crystal; space group; system; theory; remark; result
the gas-phase reaction YCl2 → YCl + Cl; -; -; a collision-limit estimate on ωB97M(2)//PBE0-D3(BJ); not checked against measurements; "log10 k∞ (s⁻¹), upper bound, 200 °C -37.6; log10 k∞ (s⁻¹), upper bound, 300 °C -28.3; log10 k∞ (s⁻¹), upper bound, 400 °C -21.9"
Mg in place of one Rh atom in the top plane of the Rh(110) surface; -; -; r2SCAN+rVV10 on rescaled rev-vdW-DF2 geometries; the same calculation in rev-vdW-DF2 missed its lab check on pure metals; "substitutional energy of Mg at the Rh site (μ_Mg and μ_Rh from the pure solids) -1.94 eV; segregation energy relative to the equivalent site 5.2 Å below the surface (negative if this site is favored) -1.11 eV"
amorphous InGaZnO4 (a-InGaZnO4); -; O atom (neighbours Ga at 1.96 Å (which has 5 O), Zn at 1.97 Å (4 O), In at 2.11 Å (6 O), In at 2.23 Å (6 O)), defect-free, melt-quenched sample 2, broadened by 1 eV, energy scale aligned to the experimental peak of ZnO; LAK with a full core hole on r2SCAN geometries; "such values missed their lab check; a learned potential made the glass"; "O K-edge absorption onset at a cross section of 0.25 Mb 532.30 eV; centre of gravity of the oxygen K-edge X-ray absorption spectrum over 528–548 eV 538.58 eV; energy of the 1st of 3 peaks in the oxygen K-edge X-ray absorption spectrum 534.5 eV; E_peak (O K-edge XAS, 2nd of 3 peaks) 538.7 eV; O K-edge XAS peak energy E_peak (3rd of 3) 541.4 eV"
α-cristobalite SiO2(101) terminated by 4.9 non-geminal single silanol groups per nm²; -; "reaction O-Hf(OMe)3* + H2S → O-Hf(OMe)2(SH)* + MeOH (co-reactant's ligand exchange; following O-H* + Hf(OMe)4 → O-Hf(OMe)3* + MeOH; the grafted Hf is bonded to one O and one OH of the surface), 1.63 nm² slab cell"; r2SCAN+rVV10; -; "ΔZPE‡ (transition state minus adsorbed state) -0.05 eV; ΔZPE of the transition state relative to the separated reactants 0.01 eV; change in the pre-reaction adsorption energy on including ZPE 0.06 eV; difference in zero-point energy between the separated products and the separated reactants (products minus reactants) 0.09 eV"
Zn-doped Al0.67Sc0.33N in the planar-constrained layered hexagonal phase (12.5% cation substitution, compensating vacancies at 4.17% of N sites); -; cell and ions relaxed to zero stress, single Al26Sc16Zn6N46 SQS cell; DFT-LDA; not checked against measurements; "a-axis lattice parameter 3.439 Å; unit-cell dimension along the c axis 4.239 Å"
adsorbed SiH3CH3 on Si/Ti-terminated Ti5Si3(0001); -; -; detailed balance with unit sticking on optB88-vdW//rev-vdW-DF2; "the same calculation in rev-vdW-DF2 missed its lab check on binding energies; the program warned about an electronic state"; "common logarithm of the desorption rate coefficient k_des in s⁻¹ at 200 °C -7.8; common logarithm of the desorption rate coefficient k_des in s⁻¹ at 300 °C -3.5; common logarithm of the desorption rate coefficient k_des in s⁻¹ at 400 °C -0.5"
second transition state in the aqueous cleavage of the Hf-N bond of Hf(NH2)3-NHHf(NH2)3 (a cluster model of a nitrogen-rich nitride of Hf) by H2O2 (keeping its O-O bond); -; "3 further explicit waters, etchant at 1 mol/L, a path on which the metal first binds the new group; at this point: Hf-O forms"; B3LYP-D4/C-PCM; -; "Hf(central)–N(leaving) bond length 2.311 Å; magnitude of the imaginary wavenumber 63 cm⁻¹; incipient Hf–O bond length 2.913 Å; angle between the forming bond and the leaving-group bond 122 °"
atomic H adsorbed on Al/Ni-terminated NiAl(110) precovered with 7.5 Al(CH3) per nm²; -; simulation cell of 0.94 nm² in the surface plane; rev-vdW-DF2; -; "q_Bader(ads) -0.33 e; adsorption-induced work function shift Δφ -0.02 eV; wavenumber of the stiffest harmonic adsorbate mode 1118 cm⁻¹"
hydroxylated monoclinic ZrO2(-111), with 4.5 bridging OH per nm²; -; intact adsorbed RuO4, coverage 0.75 per nm²; r2SCAN on r2SCAN+rVV10 geometries; a bond of the surface opens; vacuum level with the adsorbate relative to that of the adsorbate-free surface 0.45 eV
surface reaction NH* + O* → OH* + N* on the Al/Rh-terminated RhAl(110) surface; -; -; RPBE//rev-vdW-DF2; -; reaction barrier referenced to the separately adsorbed reactants 2.07 eV
gaseous SnFI⁺; -; doublet, cation of: fluoroiodotin; ωB97X-D3(BJ); -; "Hirshfeld charge q(Sn) 0.85 e; Hirshfeld charge q(F) -0.26 e; Hirshfeld charge q(I) 0.41 e; net Hirshfeld spin population at the Sn site 0.01; net Hirshfeld spin population at the F site 0.03; net Hirshfeld spin population at the I site 0.96"
gaseous FeBr2(CO)4; -; name: dibromotetracarbonyliron; B2GP-PLYP-D3(BJ)//ωB97X-D3(BJ); "not checked against measurements; spin-contaminated"; vertical first electron affinity 1.90 eV
F_i at the Al3Sc(111)/Ru(0001) CSL interface; -; solute coverage 1 atom per 0.87 nm², 3:13 coincidence cell, 16.1° rotation, Ru strained 2.7% and 2.7%; RPBE; "the same calculation in r2SCAN missed its lab check; an idealized interface, with no sites tried inside the Ru; the conductor would break within itself first"; ΔW_sep per solute atom (Rice-Wang), solute on the Al3Sc fracture surface, negative for embrittlement -1.71 eV
Ga adatom on free-standing h-BN monolayer containing a four-atom nanopore (one N and its three nearest neighbours) with one H attached to each of its 6 rim atoms; -; adsorption configuration, supercell of 74 atoms excluding the adatom; r2SCAN+rVV10; -; "HOMO energy referenced to vacuum at the atom-bearing face -3.36 eV; LUMO energy relative to the vacuum level on the atom's side -2.23 eV"
I⁻ formation from gaseous CFI by electron-induced ion-pair dissociation, leaving CF⁺; -; -; r2SCAN-D4//ωB97X-D3(BJ); not checked against measurements; thermodynamic threshold (T = 0 K) 8.54 eV
hydroxylated α-Al2O3(0001) surface (15.3 bridging OH/nm²); -; etch step *Al + *OH + HF(g) → *Al-F + H2O(g) (HF turning OH into H2O), lateral cell area of 1.37 nm²; transition-state theory on HSE06-D3(BJ)//r2SCAN+rVV10; "not checked against measurements; a lower path may exist"; "log10(rate/s⁻¹) per free site, from the gas at 1 Torr and 250 °C -7.6; log10(rate/s⁻¹) per free site, from the gas at 1 Torr and 600 °C -3.3; log10 of the rate coefficient in s⁻¹ for crossing the activation barrier from the adsorbed state, 25 °C -19.6; log10 of the rate coefficient in s⁻¹ for crossing the activation barrier from the adsorbed state, 250 °C -5.4; log10 of the rate coefficient in s⁻¹ for crossing the activation barrier from the adsorbed state, 600 °C 2.1"
clean (0001) surface of β-Si3N4; -; "surface N atom (bonded to 2 Si, and to C of the adsorbate; 0.3 Å below the adsorbate-free surface's top heavy atom) beside intact adsorbed acetic acid, surface concentration Γ = 0.67 nm⁻²"; r2SCAN ΔSCF on r2SCAN+rVV10 geometries; "its lab check passed, but had no case like this; the surface is metastable, as it has a lower form; at best metastable, as a reacted form is lower"; "N 1s BE (vs. E_vac of the adsorbate-free surface, one-point calibration to experiment) 403.79 eV; N 1s BE shift from the substrate signal 1.15 eV; initial-state contribution to the N 1s core-level shift relative to the substrate peak 1.12 eV; final-state contribution to the N 1s core-level shift relative to the substrate peak 0.03 eV"
AlH2Cl* dissociation to AlHCl* + H* on the IrAl(110) surface exposing both Al and Ir; -; -; optB88-vdW//rev-vdW-DF2; the same calculation in rev-vdW-DF2 missed its lab check; apparent activation barrier, referenced to the gas-phase reactant -3.27 eV
gas-phase dissociative ionization e⁻ + MoCp2Br2 → MoCpBr2 + Cp⁺ + 2 e⁻; -; -; PBE0-D3(BJ)//ωB97X-D3(BJ); not checked against measurements; thermodynamic threshold (T = 0 K) 10.80 eV
Ru(0001) with 1/4 ML of substitutional Au in the topmost layer; -; -; DFT (PBEsol); the added element's arrangement is assumed; work function 5.24 eV
D022-TiGa3; I4/mmm; -; TASK; not checked against measurements; "SF, summed over both spins 21.4 Å⁻²; vF (Fermi-surface average) 7.31 ×10⁵ m/s; N(EF) 0.303 states/(eV atom)"
3C-silicon carbide; F-43m, no. 216; S-for-C substitution; HSE06 hybrid DFT; a further charge may be stable; "highest thermodynamically stable charge state 2 e; lowest stable defect charge state 0.00 e"
Ti in place of one N atom in the top plane of the N-terminated ε-TaN(10-11) surface; -; Ti relaxes off the site; r2SCAN+rVV10 on rescaled rev-vdW-DF2 geometries; "the same calculation in rev-vdW-DF2 missed its lab check on pure metals; magnetic, but relaxed without spin; reference state: metastable, as a structure with a displaced host atom lies over 1 eV lower"; segregation energy relative to the equivalent site 4.8 Å below the surface (negative if this site is favored) -6.09 eV
polycrystalline fluorite CoSi2 interconnect line with no liner; -; aspect ratio 2, 295 K, diffuse walls, grain length = line width; PBEsol + a Boltzmann-Landauer line model; "not checked against measurements; some of the line model's inputs missed their lab checks; the grain boundaries' resistance may not be converged; a grain boundary is taken without spin, though a magnetic state lies lower; the grain boundaries' resistance may depend on the cell"; "linear resistance (R per unit length) of the line in a 8 nm wide trench 3520 Ω/μm; linear resistance (R per unit length) of the line in a 10 nm wide trench 1890 Ω/μm; linear resistance (R per unit length) of the line in a 15 nm wide trench 623 Ω/μm; linear resistance (R per unit length) of the line in a 20 nm wide trench 290 Ω/μm; linear resistance (R per unit length) of the line in a 50 nm wide trench 29.1 Ω/μm"
GaN(0001) fully covered by OH and H2O in a 3:1 ratio, one per top Ga site; -; reaction OH* + BuSH → SBu* + H2O (BuSH = butanethiol), lateral cell area: 1.05 nm²; r2SCAN+rVV10; "other bonds change too; the polar slab has an unscreened field; the slab has a lower form"; "H–O separation at the saddle point for the bond that forms 0.99 Å; Ga–S separation at the saddle point for the bond that forms 2.92 Å; S–H separation at the saddle point for the bond that breaks 1.95 Å; Ga–O separation at the saddle point for the bond that breaks 2.09 Å; lower bound on the imaginary frequency of the transition state 63 cm⁻¹; ZPE(TS) − ZPE(separated reactants) 0.04 eV"
gaseous AlH2(NiPr2); -; name: (diisopropylamido)dihydridoaluminium; ωB97X-D3(BJ); -; "Hirshfeld charge q(Al) 0.47 e; stockholder (Hirshfeld) charge on each H atom attached solely to the central Al -0.17 e; Hirshfeld charge on the diisopropylamido ligand -0.14 e"
Si at the Σ7(321)[-111] symmetric tilt GB in fcc Ir; -; Ir-site substitution, solute areal density 1.21 nm⁻²; r2SCAN + Landauer transport; "this method missed its lab check on pure metals' clean boundaries; may not be converged"; "increase in resistance-area product over the clean boundary -0.054 fΩ m²; resistance–area product (RA) 0.701 fΩ m²; mean electron reflection probability 58.4 %; conductance per area from the Landauer formula 0.8335 ×10¹⁵ S/m²"
Be-doped tetragonal (P42/nmc) ZrO2 with Be on 3.12% of cation sites and compensating vacancies on 1.56% of O sites; -; in-plane cell vectors of the polar phase's (001) plane scaled by 0% biaxial strain, own orientation of lowest energy, one special quasi-random Zr31BeO63 cell; r2SCAN+rVV10; "not checked against measurements; the tetragonal cell is distorted, and is tetragonal only on average"; mean optical dielectric constant 4.97
H⁻ formation from gaseous SiH2(CF3) by electron-induced ion-pair dissociation, leaving SiH(CF3)⁺; -; -; CCSD(T)//ωB97X-D3(BJ); not checked against measurements; thermodynamic threshold (T = 0 K) 11.73 eV
polar o-phase ZrO2 with Ge replacing 12.5% of the cations plane by plane, in adjacent cation planes normal to its a axis; -; polarization flipped uniformly in a stress-free Zr28Ge4O64 cell, Pbcm route with oxygen moving to the other side of the cation planes; HSE06 on r2SCAN+rVV10 geometries; not checked against measurements; transition-state energy for polarization switching, relative to the initial polar state 209.0 meV per formula unit
In interstitial in a-SiBCN with 8% H; -; EF = (E_VBM + E_CBM)/2; r2SCAN meta-GGA; "not checked against measurements; the glass is a bond-switching model; the guest binds to a flaw of the glass in some cells"; ground-state charge state 1 e
gas-phase dissociative ionization e⁻ + InMe2(StBu) → InMe(StBu)⁺ + CH3 + 2 e⁻; -; -; B2GP-PLYP-D3(BJ)//ωB97X-D3(BJ); not checked against measurements; thermodynamic threshold (T = 0 K) 8.62 eV